- a shorted capacitor of polar (Pca21) Hf0.5Zr0.5O2 (001) between Cu(110) electrodes, 8 cation planes thick, ordered alloy, fcc Cu strained to fit the film, abrupt single-domain model, polarization counted from cubic fluorite: r²SCAN+rVV10 (remark: this method missed its lab check; includes any change in the interface's bonding) switching-induced shift of the electron injection barrier (P away from minus toward the electrode) -0.48 eV, λ_eff -0.035 Å
- a shorted capacitor of polar (Pca21) Hf0.5Zr0.5O2 (001) between O-ended RuO2(100) electrodes, 8 cation planes thick, ordered alloy, rutile RuO2 strained to fit the film, abrupt single-domain model, polarization counted from cubic fluorite, with 1/2 O removed and 1/2 F added for each outermost cation at its top interface, at the top electrode: LDA on r²SCAN+rVV10 geometries (remark: the same calculation in r2SCAN+rVV10 missed its lab check; an electrode reconstructed; sensitive to spin; includes any change in the interface's bonding) switching-induced shift of the electron injection barrier (P away from minus toward the electrode) 0.83 eV